DFT results

crystal	case	theory	remark	net charge of the gas-derived atoms at the transition state from Bader analysis [e]	sum of the Bader charges of the atoms from the gas phase (products adsorbed) [e]
bare WZ ZnO (10-10) surface	etch step CH2F2(g) → CH2F (on 1 O and 1 Zn) + F (on 1 Zn), with the surface's Zn-O formed, and Zn-O parted (CH2F2 breaking its C-F bond), 1.34 nm² cell	r²SCAN+rVV10	charges from the smooth valence density	-0.11	-0.19